{"formula": "rutile RuO2 (100)/rhombohedral SrCN2 (01-12) stack", "xc": "r2SCAN+rVV10 with HSE06 band edges", "remark": "this method failed a lab check: a barrier's change between two metals on one substrate", "Schottky barrier Φn [eV]": 3.00, "Schottky barrier Φp [eV]": 1.40}
{"formula": "fcc Au (100)/trigonal La2O2S (0001) stack", "xc": "r2SCAN+rVV10 with HSE06 band edges", "remark": "this method failed a lab check: a barrier's change between two metals on one substrate", "Schottky barrier Φn [eV]": 2.28, "Schottky barrier Φp [eV]": 1.81}
{"formula": "P6/mmm SrAg5(10-10) on P-3m1 Pr2O2S(0001)", "xc": "r2SCAN+rVV10 with HSE06 band edges", "remark": "this method failed a lab check: a barrier's change between two metals on one substrate; 4f levels left out", "Schottky barrier Φn [eV]": 0.698, "Schottky barrier Φp [eV]": 3.18}
{"formula": "Im-3m Ta(100) on P63mc GaN(10-10)", "xc": "r2SCAN+rVV10 with HSE06 band edges", "remark": "this method failed a lab check: a barrier's change between two metals on one substrate", "Schottky barrier Φn [eV]": 0.643, "Schottky barrier Φp [eV]": 2.56}
{"formula": "film of W (110) on SrHfO3 (001)", "xc": "r2SCAN+rVV10 with HSE06 band edges", "Schottky barrier Φn [eV]": 1.63}
{"formula": "B2 ErMg (110)/TiO2 (110) (P42/mnm) stack", "xc": "r2SCAN+rVV10 with HSE06 band edges", "remark": "this method failed a lab check: a barrier's change between two metals on one substrate; 4f levels left out", "Schottky barrier Φn [eV]": 0.352, "Schottky barrier Φp [eV]": 3.02}
{"formula": "cubic YMg (100)/orthorhombic Sr2Si (001) stack", "xc": "r2SCAN+rVV10 with HSE06 band edges", "remark": "this method failed a lab check: a barrier's change between two metals on one substrate", "Schottky barrier Φn [eV]": 0.194, "Schottky barrier Φp [eV]": 0.598}
{"formula": "face-centered cubic Ag (100)/cubic antiperovskite Ca3PN (100) stack, lattice match 2", "xc": "r2SCAN+rVV10 with HSE06 band edges", "remark": "this method failed a lab check: a barrier's change between two metals on one substrate", "Schottky barrier Φn [eV]": 1.34, "Schottky barrier Φp [eV]": 0.281}
{"formula": "hexagonal Hf (0001)/palmierite-type Ba3V2O8 (0001) stack", "xc": "r2SCAN+rVV10 with HSE06 band edges", "remark": "this method failed a lab check: a barrier's change between two metals on one substrate", "Schottky barrier Φn [eV]": 0.504, "Schottky barrier Φp [eV]": 4.84}
{"formula": "Hf (10-10) contact to 1L phosphorene", "xc": "r2SCAN+rVV10 with HSE06 band edges", "remark": "the sheet didn't stay whole; this method failed a lab check: a barrier's change between two contacts, against spectra", "Schottky barrier Φn [eV]": 1.09, "Schottky barrier Φp [eV]": 0.427}
{"formula": "Ti (10-10) contact to 1L MoSi2N4", "xc": "r2SCAN+rVV10 with HSE06 band edges", "remark": "this method failed a lab check: a barrier's change between two contacts, against spectra", "Schottky barrier Φn [eV]": -0.0411, "Schottky barrier Φp [eV]": 2.42}
{"formula": "amorphous Ti0.9Ga0.1O1.95/GaN", "xc": "r2SCAN with hybrid band edges", "remark": "a learned potential made the glass; this method failed a lab check: barrier for electrons", "conduction band offset ΔEc (positive if lower in GaN) [eV]": 0.733}
{"formula": "Fm-3m Al(100) on I-43d Bi4Si3O12(110), fit 2", "xc": "r2SCAN+rVV10 with HSE06 band edges", "remark": "this method failed a lab check: a barrier's change between two metals on one substrate", "Schottky barrier Φn [eV]": 2.23, "Schottky barrier Φp [eV]": 2.61}
{"formula": "A15 Cr3Si (100)/cubic MgSe2 (100) stack", "xc": "r2SCAN+rVV10 with HSE06 band edges", "remark": "this method failed a lab check: a barrier's change between two metals on one substrate", "Schottky barrier Φn [eV]": 1.84, "Schottky barrier Φp [eV]": 0.826}
{"formula": "Fm-3m Cu(111) on Cc Ga2Se3(010)", "xc": "r2SCAN+rVV10 with HSE06 band edges", "remark": "this method failed a lab check: a barrier's change between two metals on one substrate", "Schottky barrier Φn [eV]": 0.798, "Schottky barrier Φp [eV]": 1.26}
{"formula": "Im-3m Mo(111) on P-3m1 BaMg2As2(0001)", "xc": "r2SCAN+rVV10 with HSE06 band edges", "remark": "this method failed a lab check: a barrier's change between two metals on one substrate", "Schottky barrier Φn [eV]": 0.208, "Schottky barrier Φp [eV]": 1.37}
{"formula": "fcc Pt (111)/tetragonal Sr4P2O (001) stack, lattice match 3", "xc": "r2SCAN+rVV10 with HSE06 band edges", "remark": "this method failed a lab check: a barrier's change between two metals on one substrate", "Schottky barrier Φn [eV]": 0.750, "Schottky barrier Φp [eV]": 1.16}
{"formula": "Fm-3m Cu(111) on F-43m Li2AgSb(110)", "xc": "r2SCAN+rVV10 with HSE06 band edges", "remark": "this method failed a lab check: a barrier's change between two metals on one substrate", "Schottky barrier Φn [eV]": 0.716, "Schottky barrier Φp [eV]": -0.0512}
{"formula": "B2 TiTc (100)/SiO2 (001) (I-42d) stack", "xc": "r2SCAN+rVV10 with HSE06 band edges", "remark": "this method failed a lab check: a barrier's change between two metals on one substrate", "Schottky barrier Φn [eV]": 2.43, "Schottky barrier Φp [eV]": 5.40}
{"formula": "α-Al (111)/cubic K2SiF6 (111) stack", "xc": "r2SCAN+rVV10 with HSE06 band edges", "remark": "this method failed a lab check: a barrier's change between two metals on one substrate", "Schottky barrier Φn [eV]": 4.15, "Schottky barrier Φp [eV]": 6.05}
{"formula": "cubic Ir (111)/rhombohedral AgScO2 (0001) stack, lattice match 3", "xc": "r2SCAN+rVV10 with HSE06 band edges", "remark": "this method failed a lab check: a barrier's change between two metals on one substrate", "Schottky barrier Φn [eV]": 2.91, "Schottky barrier Φp [eV]": 0.607}
{"formula": "HfGe2 on AlGaAs2(001)", "xc": "r2SCAN with HSE06 band edges", "remark": "this method failed a lab check: a barrier's change between two contacts on one III–V crystal; this method failed a lab check: a barrier's change between two nitrides or other such compounds on Si or Ge", "Schottky barrier Φn [eV]": 0.994, "Schottky barrier Φp [eV]": 0.745}
{"formula": "face-centered cubic Ag (110)/ferroelectric orthorhombic ZrO2 (110) stack, lattice match 2", "xc": "r2SCAN+rVV10 with HSE06 band edges", "remark": "this method failed a lab check: a barrier's change between two metals on one substrate", "Schottky barrier Φn [eV]": 1.81, "Schottky barrier Φp [eV]": 3.69}
{"formula": "film of Ag (111) on SrSnO3 (001)", "xc": "r2SCAN+rVV10 with HSE06 band edges", "Schottky barrier Φn [eV]": 0.387}